Si dangling bond (three Si back-bonds) near the interface of SiO$_{2}$ on Si$_{0.75}$Ge$_{0.25}$(001) coherently strained to Si, 0.8 Å into the Si0.75Ge0.25 from interface 2, total charge -1, reaction: Si-H + H in a bond of the channel → bare Si + H2; r²SCAN (remark: one path at one site in one model; the bonds that change differ from those named; the products have a lower arrangement; the same calculation in HSE06 missed its lab check); energy of the final state relative to the neutral dangling bond alone, H2 in the gas and an electron at the conduction edge of Si0.75Ge0.25 0.53 eV
2H-WS2 (P63/mmc) with V on 12.5% of the W sites (2.3×10²¹ cm⁻³), bulk layered crystal, periodic array of neutral dopants, at the undoped r2SCAN+rVV10 lattice, no spin-orbit coupling; LAK on r²SCAN+rVV10 geometries (remark: not checked against measurements); doping shift ΔE$_{v}$ of the lowest-energy component of the split VB edge -0.874 eV; share of the valence-band-edge spectral weight in the lowest split level 8 %; doping-induced shift of the second-lowest sublevel of the split valence band edge 0.268 eV; SW of the 2nd-lowest VBM sublevel 91 %
CH$_{3}$-capped (101) facet of SiO$_{2}$ in the α-cristobalite phase with 4.9 Si–CH$_{3}$ bonds per nm², surface Si atom (bonded to 3 O, and to N of the adsorbate; 2.1 Å below the adsorbate-free surface's top heavy atom) beside reacted Sn(NMe2)4 (split into C7H21N3Sn (with CH3 from the slab, with no bond to the surface) and C2H6N (on Si)), adsorbed at an areal density of 0.61/nm²; r²SCAN ΔSCF on r²SCAN+rVV10 geometries (remark: its lab check passed, but had no case like this; other products may be lower); Si 2p3/2 core ionization energy (relative to the vacuum level of the surface with no adsorbate, calibrated using one experimental peak) 107.03 eV; Si 2p3/2 core-level shift with respect to the substrate line -0.43 eV; initial-state part of BE(Si 2p3/2) − BE(substrate Si 2p3/2) -0.28 eV; final-state contribution to the Si 2p3/2 core-level shift relative to the substrate peak -0.15 eV
cobalt metal in P6$_{3}$/mmc, hexagonal; PBEsol; atomization energy per atom 5.82 eV per atom; vs measured: Co (hcp, P63/mmc): cohesive energy = 4.39 eV per atom
SiC in F-43m, coherent twin boundary on (111), a rotation twin, under 3% tensile strain along the plane's normal, counting the work against that constant stress, repeated every 36 Å; HSE06 on r²SCAN geometries (remark: not checked against measurements); calculated reference band gap, defect-free bulk 2.142 eV
La interstitial in a-TiO$_{2}$, +3 charge state, average over supercells; PBEsol on r²SCAN geometries (remark: not checked against measurements; a learned potential made the glass; a lower path may be missing); ΔE‡ for 10 Å migration from the lowest-energy site 4.13 eV
breaking of the Ge-Sn bond in a cluster model of GeSn, GeH$_{3}$-SnH$_{3}$, on reaction with HF in the aqueous phase, adduct-free direct alternative to the lowest reaction path identified, at 1 M etchant with 3 more explicit waters; r²SCAN-D4/SMD//B3LYP-D4 (remark: this method missed its lab check; rough, as a constrained structure stands in for a saddle); ΔG‡ at 25 °C (maximum rise in G from the reactants or any prior minimum) 139.4 kJ/mol
lithium metaniobate in R3c, rhombohedral, LiNbO3-type structure, in hydrostatic tension; RPBE; mean stress σ$_{m}$ in hydrostatic tension at 0.8% mean normal strain 1.92 GPa; mean stress σ$_{m}$ in hydrostatic tension at 2% mean normal strain 4.10 GPa; mean stress σ$_{m}$ in hydrostatic tension at 3% mean normal strain 5.17 GPa; mean stress σ$_{m}$ in hydrostatic tension at 4% mean normal strain 5.56 GPa
Ag in Fm-3m, free-standing 0.77 nm diameter [111] nanowire, 19 atoms per repeat, 300 K, current along the wire, by projection on atomic spheres; r²SCAN; ballistic conductance projected onto the under-coordinated atoms, normalised to the total 94.0 %
clean C54 TiSi$_{2}$(001) surface, surface Si atom (bonded to 4 Ti, and to Ge of the adsorbate; 0.1 Å above the adsorbate-free surface's top heavy atom) beside reacted GeH4 (split into GeH3 (on Si and Ti) and H (on Si and Ti)), adsorbed at an areal density of 0.64/nm²; r²SCAN+rVV10 (remark: the thin slab distorts; the surface is metastable, as it has a lower form; other products may be lower); shortest Si–Ti bond 2.61 Å; maximum Si–Ti bond length 2.84 Å; substrate–adsorbate bond distance d(Si–Ge) 2.44 Å
the gas-phase dissociation BaI → Ba + I; r²SCAN-D4//ωB97X-D3(BJ) (remark: not checked against measurements; the neutral has a lower form); bond dissociation energy D_0 3.63 eV
the reaction CHNH* → CH* + NH* on Ru/Si-terminated CsCl-type RuSi(110); RPBE//rev-vdW-DF2; transition-state energy relative to the adsorbed reactant 1.48 eV
tetragonal (P42/nmc) ZrO2 with V on 12.5% of the cation sites and compensating vacancies on 3.12% of the cation sites, stress-free, one quasi-random Zr27V4O64 cell; HSE06 (remark: the same calculation in r2SCAN+rVV10 missed its lab check; the tetragonal cell is distorted, and is tetragonal only on average); mean static dielectric constant at fixed strain 30.8; lowest principal static dielectric constant at constant strain 21.6; intermediate principal static dielectric constant (strain-clamped) 32.5; maximum principal value of the clamped static dielectric tensor (constant strain) 38.4
monoclinic zirconium(IV) oxide in P2$_{1}$/c, monoclinic, As$_{Zr}$ center, charge -2, spin 1/2, about C1 symmetry, nucleus: As with 2 O at 1.84 to 1.85 Å, part of the defect and with the most spin; HSE06 (remark: this charge is never the stable one); eQV_zz/h at the ⁷⁵As nucleus -251 MHz; asymmetry of the EFG tensor 0.37; integrated spin magnetization in the atom's Voronoi volume 0.608 electrons; site-projected net spin of s character (PAW sphere) 0.003 electrons; local p-channel spin population (PAW-sphere projection) 0.374 electrons; d contribution to the site's PAW-sphere spin magnetisation 0.007 electrons
gas-phase silylation reaction Rh(CH$_{2}$CHCH$_{2}$)$_{3}$ + SiH$_{2}$Cl$_{2}$ → Rh(CH$_{2}$CHCH$_{2}$)$_{2}$(SiHCl$_{2}$) + CH$_{3}$CHCH$_{2}$; PW6B95-D3(BJ)//ωB97X-D3(BJ) (remark: not checked against measurements); Δ$_{r}$H(298 K) -86.3 kJ/mol
reaction RuH(PF$_{3}$)$_{4}$⁺(g) → Ru(PF$_{3}$)$_{4}$(g) + H⁺(g); ωB97M-V//ωB97X-D3(BJ) (remark: not checked against measurements); fragmentation energy at 0 K 9.01 eV
a-InZnO (In:Zn = 1:2), O atom (bonded to 4 In; 2.68 Å from the defect) at an O vacancy holding one H (charge -1; as H on metal; the missing O was bonded to 1 In and 2 Zn; nearest metals Zn at 1.8 Å, Zn at 2.0 Å, In at 2.2 Å, In at 3.2 Å and Zn at 3.3 Å); LAK on r²SCAN geometries (remark: such values missed their lab check; a learned potential made the glass; it may ionize in a larger cell; metals trap two of the electrons, and in HSE06 such forms are almost never as stable as charge +1; the sign means little, as η is near 1); ¹⁷O QCC (C_Q) 2.26 MHz
gaseous CuCl(vtms), name: chloro(vinyltrimethylsilane)copper; ωB97M-V//ωB97X-D3(BJ); change in cation energy upon geometry optimization from the neutral structure (cation rearranges) -0.44 eV; ΔE for anion relaxation from the neutral equilibrium structure -0.37 eV
amorphous 1:2:1 indium-gallium-zinc oxide, Ga atom (bonded to 4 O; 3.86 Å from the defect) at interstitial H (charge -1; as a hydroxyl; nearest metals Ga at 2.4 Å, In at 2.5 Å, Ga at 3.0 Å, In at 3.3 Å and Ga at 3.3 Å); LAK on r²SCAN geometries (remark: such values missed their lab check; a learned potential made the glass; metals trap two of the electrons, and in HSE06 such forms are almost never as stable as charge +1; includes a lasting rearrangement of the glass); NQCC C_Q for Ga-71 18.9 MHz
polar orthorhombic (Pca21) ZrO$_{2}$ with Mg on 3.12% of the cation sites and Mo on 3.12% of the cation sites, cell and ions relaxed to zero stress, single Zr$_{30}$MgMoO$_{64}$ SQS cell; r²SCAN+rVV10; mean Born effective charge on Mg atoms 2.44 e; mean Born effective charge on Zr atoms 5.38 e; mean Born effective charge on Mo atoms 6.51 e; mean Born effective charge on O atoms -2.66 e
unmodified copper (100), ordered monolayer of the carboxylic acid C3H6O2 (R-COOH → RCOO* + ½ H2, R = ethyl), 2-molecule cell, 4.51 molecules/nm²; optB88-vdW on rev-vdW-DF2 geometries (remark: not checked against measurements; noisy by about 0.05 eV); bare-surface work function Φ$_{0}$ 4.83 eV
gas-phase dissociative electron attachment e⁻ + AlHEt2 → AlEt2 + H⁻; CCSD(T)//ωB97X-D3(BJ) (remark: not checked against measurements); thermochemical threshold E$_{th}$(0 K) 2.89 eV
Mo(NH$_{2}$)(OH)* rearrangement to Mo(H$_{2}$O)(NH)* over Mo/N-terminated β-Mo$_{2}$N(001); rev-vdW-DF2 (remark: this method missed its lab check; the program warned about an electronic state); transition-state energy relative to the adsorbed reactant 2.03 eV
CH$_{3}$CH(CH$_{2}$)CH$_{3}$* → CH$_{3}$CH(CH)CH$_{3}$* + H* on Al/Co-terminated CoAl(110); RPBE//rev-vdW-DF2; transition-state energy relative to the adsorbed reactant 0.28 eV
neutral He atom interacting with a neutral N atom in vacuum, b = 0 trajectory on the lowest electronic state found, as a function of relative translational energy; scalar-relativistic LDA (remark: not checked against measurements); classical turning point at 1000 eV 0.114 Å; classical turning point at 3000 eV 0.0506 Å
wet-etch step in which HF and H$_{3}$O⁺ in water jointly break the Si-N bond of the SiCN cluster model Si(NH$_{2}$)$_{3}$-N(CH$_{3}$)SiH$_{3}$, associative mechanism, not the lowest pathway located, 3 additional explicit waters, preformed etchant complex at 1 mol/L; ωB97M-V/C-PCM//B3LYP-D4 (remark: this method missed its lab check; ωB97M-V's Si-N barriers are far below those from measured etch rates); ΔG‡ at 25 °C (maximum rise in G from the reactants or any prior minimum) 47.1 kJ/mol
CO on the clean rutile SnO$_{2}$(110) surface, 0.78 intact molecules per nm²; r²SCAN+rVV10 (remark: electrons probably enter the slab's conduction band, so it's sensitive to the cell and method; a lower structure may have been missed; a bond of the surface opens); net charge of the adsorbed species by Bader partitioning 1.03 e; vacuum energy level shift on adsorption -0.04 eV
the aqueous cleavage of the Ta-O bond of TaO(OH)2-OTaO(OH)2 (a cluster model of Ta2O5) by F⁻, 3 further explicit waters, etchant at 1 mol/L, a path on which the metal first binds the new group; ωB97M-V/C-PCM//B3LYP-D4 (remark: this method missed its lab check; the change with temperature is unreliable; the metal has fewer neighbors than in many solids, so may react far more easily than its film; the metal may hold too few waters; ωB97M-V's barriers on metals are below measured ones; forms with a further bridge, which can be much lower, were left out); log10 k (Eyring, per bond, k in s⁻¹, 80 °C, 1 M etchant) 2.9
cubic SiC (3C, F-43m) with 3.7% of the silicon atoms replaced by aluminum (1.8×10²¹ cm⁻³), periodic neutral impurities, r2SCAN lattice of the undoped host, spin-orbit coupling neglected; r²SCAN (remark: not checked against measurements); relative band velocity at E$_{F}$ (doped/undoped, with the dopant-array band-folding correction) 0.91; unfolded spectral weight at the Fermi level 85 %; aluminum admixture in the band at the Fermi energy 3.5 %; Fermi-surface band character from the original atom on the dopant site, before substitution 1.0 %
hafnium monosilicide in Pnma, orthorhombic, V$_{Hf}$ center; RPBE (remark: the same calculation in r2SCAN missed its lab check on diffusion in compounds); migration energy E$_{m}$ (∥ b) 3.17 eV; b-axis diffusion activation energy, E$_{f}$ + E$_{m}$, stoichiometric crystal at 300 °C 5.17 eV
tetragonal PbTiO3 in P4mm, Si on Ti's site; r²SCAN; Q$_{Bader}$(Si), q = 0 3.28 e
the gas-phase dissociation SbO2(OH)⁻ → SbO2 + OH⁻; ωB97M-V//ωB97X-D3(BJ) (remark: not checked against measurements); fragmentation energy at 0 K 4.04 eV